DFT results

amorphous HfO2 with 6.7 OH per nm², reaction MoOCl4 → MoOCl3* + Cl*, 1.19 nm² cell / HSE06-D3(BJ)//r2SCAN+rVV10 (remark: r2SCAN+rVV10 missed its lab check on barriers; a lower path may exist; a proton moves first, over the path's highest saddle; one patch of a glass that a learned potential made) / transition-state energy of a proton's move on adsorption (relative to the separated reactants): -0.50 eV